MACE-MPA-0 (machine-learned potential) predicts that Ba2GaTaO6 (space group Fm-3m) has a volume of 13.6 Å³/atom.
PET-OMat-S (machine-learned potential) gives GaAl2As2Sb (space group I-4m2) an energy of formation of -0.29 eV/atom.
r2SCAN+D3(BJ) gives CuSiO3 (space group Pmma) ((001) plane strained biaxially by +1%) (remark: not the ground state) a net moment of 0.20 μB/atom.
PBEsol gives ZrNbRu2 (space group P4/mmm) a volume of 16.2 Å³/atom.